Computed values

At the r2SCAN with semicore states level, a Zn atom (bonded to 4 O at 1.92 to 2.05 Å) (the higher in coupling of 2 such) in amorphous In-Zn oxide (In:Zn = 1:2) (defect-free, quenched sample 5) (remark: such values missed their lab check; a learned potential made the glass) shows a nuclear quadrupole coupling constant C_Q of ⁶⁷Zn of 43.8 MHz. According to LAK on r2SCAN geometries, a Zn atom (bonded to 5 O; 2.72 Å from the defect) at an O vacancy holding one H (charge -1; as H on metal; the missing O was bonded to 2 In and 1 Zn; nearest metals In at 1.8 Å, In at 1.9 Å, Zn at 2.2 Å, Ga at 2.8 Å and Ga at 3.0 Å) in amorphous InGaZnO4 (remark: such values missed their lab check; a learned potential made the glass; the structure isn't a minimum in HSE06; it may ionize in a larger cell; metals trap two of the electrons, and in HSE06 such forms are almost never as stable as charge +1) has a nuclear quadrupole coupling constant C_Q of ⁶⁷Zn of 12.2 MHz. At the HSE06 on r2SCAN geometries level, a Zn atom (neighbours O at 1.98, 2.02, 2.04 and 2.25 Å; H at 1.85 Å; nearest metal In at 3.09 Å; 1.85 Å from the defect) at an O vacancy holding one H (charge -1; as H on metal; the missing O was bonded to 2 In and 1 Zn; nearest metals In at 1.7 Å, Zn at 1.8 Å, In at 2.6 Å, Zn at 2.8 Å and In at 3.0 Å) in indium zinc oxide (amorphous, 1 In per 5 Zn) (remark: such values missed their lab check; a learned potential made the glass; it may ionize in a larger cell; metals trap two of the electrons, and in HSE06 such forms are almost never as stable as charge +1) shows a nuclear quadrupole coupling constant C_Q of ⁶⁷Zn of 9.9 MHz and an electric-field-gradient (EFG) asymmetry η of 0.16. At the HSE06 on r2SCAN geometries level, a Zn atom (neighbours O at 1.92, 1.98 and 2.08 Å; H at 1.75 Å; nearest metal Zn at 2.95 Å; 1.75 Å from the defect) at an O vacancy with one H 3.0 Å away (charge -1; as H on metal; the missing O was bonded to 2 Ga and 2 Zn; the metals nearest to the vacant site are Ga at 1.1 Å, Ga at 1.7 Å, Zn at 2.5 Å, Ga at 3.2 Å and Zn at 3.4 Å) in gallium zinc oxide (amorphous, 2 Ga per 1 Zn) (remark: such values missed their lab check; a learned potential made the glass; metals trap two of the electrons; includes a lasting rearrangement of the glass) shows a nuclear quadrupole coupling constant C_Q of ⁶⁷Zn of -21.7 MHz and an electric-field-gradient (EFG) asymmetry η of 0.78. At the DFT-r2SCAN level, a Zn atom (bonded to 4 O; 2.68 Å from the defect) at an O vacancy holding one H (charge -1; as H on metal; the missing O was bonded to 3 Ga; nearest metals Ga at 1.5 Å, Ga at 1.9 Å, Ga at 2.0 Å, Zn at 2.5 Å and Zn at 3.4 Å) in gallium zinc oxide (amorphous, 1 Ga per 2 Zn) (remark: such values missed their lab check; a learned potential made the glass; it may ionize in a larger cell; metals trap two of the electrons, and in HSE06 such forms are almost never as stable as charge +1) shows a nuclear quadrupole coupling constant C_Q of ⁶⁷Zn of 31.1 MHz and an electric-field-gradient (EFG) asymmetry η of 0.06. According to r2SCAN with semicore states, a Zn atom (bonded to 3 O at 1.88 to 1.93 Å) in amorphous Ga-Zn oxide (Ga:Zn = 1:1) (defect-free, quenched sample 3) (remark: such values missed their lab check; a learned potential made the glass) has a nuclear quadrupole coupling constant C_Q of ⁶⁷Zn of 54.8 MHz. According to HSE06 on r2SCAN geometries, a Zn atom (bonded to 3 O; to 4 O without the defect; 1.59 Å from the defect) at an O vacancy (charge 0; the missing O was bonded to 2 Ga and 1 Zn; nearest metals Zn at 1.6 Å, Ga at 1.7 Å, Ga at 1.7 Å, Ga at 3.2 Å and Ga at 3.7 Å) in amorphous Ga-Zn oxide (Ga:Zn = 5:1) (remark: such values missed their lab check; a learned potential made the glass) has a nuclear quadrupole coupling constant C_Q of ⁶⁷Zn of 23.2 MHz. According to LAK on r2SCAN geometries, a Zn atom (bonded to 4 O; 3.81 Å from the defect) at an O vacancy (charge +2; the missing O was bonded to 3 In and 1 Zn; nearest metals In at 2.0 Å, Zn at 2.4 Å, In at 2.5 Å, In at 2.6 Å and Zn at 3.2 Å) in indium zinc oxide (amorphous, 2 In per 1 Zn) (remark: such values missed their lab check; a learned potential made the glass) has a nuclear quadrupole coupling constant C_Q of ⁶⁷Zn of -21.1 MHz.